Simulation summary

Within PBEsol, a (112̄0) slab of Mg₂Pd₃Sb in P3̄m1 (film thickness 4.5 Å) (remark: doubtful) is found to have an E_vac − E_F of 4.1 eV.
Within HSE06, the (010) surface of Co4Al5Si in C2/m (5.9 Å film) is found to have an E_vac − E_F of 4.7 eV.